Calculated properties

Mo_P (site 2 of 2) in monoclinic CaP2N4 in #9 (on 1 of 8 sublattice sites) was studied in rev-vdW-DF2 (remark: doubtful: it includes the strain energy of another functional's geometry), where its substitution energy E_sub equals 2.41 eV.
The (010) surface of TiAl2 in Pmmn (7.5 Å film) was studied in DFT-PBEsol, where its electron work function equals 4.06 eV.